{"formula": "amorphous In-Ga-Zn-O (In:Ga:Zn = 5:1:3)", "case": "O atom (bonded to 3 In at 2.10 to 2.15 Å), pristine, quenched model 1", "xc": "LAK on r²SCAN geometries", "remark": "such values missed their lab check; a learned potential made the glass", "quadrupole coupling C_Q of ¹⁷O [MHz]": 3.41}
{"formula": "amorphous InGaZnO4 (cooled at 270 K/ps)", "case": "O atom (bonded to 1 In and 3 Zn; 3.80 Å from the defect) at interstitial H (charge -1; as a hydroxyl; nearest metals Ga at 2.4 Å, In at 2.5 Å, Zn at 2.6 Å, In at 2.7 Å and Zn at 2.7 Å)", "xc": "HSE06 on r²SCAN geometries", "remark": "such values missed their lab check; a learned potential made the glass; it may ionize in a larger cell; metals trap two of the electrons, and in HSE06 such forms are almost never as stable as charge +1; includes a lasting rearrangement of the glass", "quadrupole coupling C_Q of ¹⁷O [MHz]": 2.46}
{"formula": "amorphous In-Ga-Zn oxide (In:Ga:Zn = 3:1:2)", "case": "O atom (bonded to 2 In and 1 Ga; 3.35 Å from the defect) at interstitial H (charge +1; as a hydroxyl; nearest metals Zn at 2.5 Å, Ga at 2.5 Å, In at 2.6 Å, In at 2.8 Å and In at 2.9 Å)", "xc": "LAK on r²SCAN geometries", "remark": "such values missed their lab check; a learned potential made the glass", "quadrupole coupling C_Q of ¹⁷O [MHz]": 4.65}
{"formula": "amorphous gallium-zinc oxide (2:1 Ga:Zn)", "case": "O atom (bonded to 2 Ga and 1 Zn at 1.81 to 1.96 Å), pristine, quenched model 1", "xc": "r²SCAN with semicore states", "remark": "such values missed their lab check; a learned potential made the glass", "quadrupole coupling C_Q of ¹⁷O [MHz]": 5.21}
{"formula": "amorphous In-Ga oxide (In:Ga = 3:1)", "case": "O atom (bonded to 2 In and 1 Ga; 3.25 Å from the defect) at an O vacancy (charge 0; the missing O was bonded to 3 In; nearest metals In at 1.8 Å, In at 2.2 Å, In at 2.3 Å, In at 2.8 Å and Ga at 3.8 Å)", "xc": "r2SCAN", "remark": "such values missed their lab check; a learned potential made the glass", "quadrupole coupling C_Q of ¹⁷O [MHz]": 5.67, "field-gradient asymmetry η": 0.23}
{"formula": "amorphous In-Ga-Zn-O (In:Ga:Zn = 10:1:1)", "case": "O atom (bonded to 2 In and 1 Ga; 2.94 Å from the defect) at interstitial H (charge +1; as a hydroxyl; nearest metals Ga at 2.4 Å, In at 2.6 Å, In at 2.9 Å, In at 3.1 Å and In at 3.3 Å)", "xc": "r2SCAN", "remark": "such values missed their lab check; a learned potential made the glass; includes a lasting rearrangement of the glass", "quadrupole coupling C_Q of ¹⁷O [MHz]": 4.77, "field-gradient asymmetry η": 0.20}
{"formula": "amorphous In-Ga-Zn-O (In:Ga:Zn = 2:1:1)", "case": "O atom (bonded to 2 Ga and 1 Zn; to 1 In, 1 Ga and 1 Zn without the defect; 1.89 Å from the defect) at an O vacancy holding one H (charge -1; as H on metal; the missing O was bonded to 2 Ga and 1 Zn; nearest metals Ga at 1.7 Å, Ga at 1.9 Å, Zn at 2.4 Å, Ga at 2.6 Å and Ga at 3.7 Å)", "xc": "LAK on r²SCAN geometries", "remark": "such values missed their lab check; a learned potential made the glass; the structure isn't a minimum in HSE06; metals trap two of the electrons, and in HSE06 such forms are almost never as stable as charge +1", "quadrupole coupling C_Q of ¹⁷O [MHz]": -3.23}
{"formula": "amorphous In-Ga-Zn-O (In:Ga:Zn = 4:1:1)", "case": "O atom (bonded to 2 In and 1 Ga; 2.97 Å from the defect) at interstitial H (charge -1; as H on metal; nearest metals In at 1.9 Å, Zn at 2.0 Å, In at 2.0 Å, Ga at 3.2 Å and In at 3.5 Å)", "xc": "LAK on r²SCAN geometries", "remark": "such values missed their lab check; a learned potential made the glass; usually not the lowest form at this charge", "quadrupole coupling C_Q of ¹⁷O [MHz]": 5.44}
{"formula": "amorphous In-Ga-Zn-O (In:Ga:Zn = 1:1:2)", "case": "O atom (bonded to 2 In and 2 Zn; 3.25 Å from the defect) at an O vacancy holding two H (charge 0; as two H on metals; the missing O was bonded to 2 In and 2 Zn; nearest metals Zn at 2.1 Å, Zn at 2.2 Å, In at 2.2 Å, In at 2.5 Å and Zn at 3.5 Å)", "xc": "LAK on r²SCAN geometries", "remark": "such values missed their lab check; a learned potential made the glass", "quadrupole coupling C_Q of ¹⁷O [MHz]": -1.16}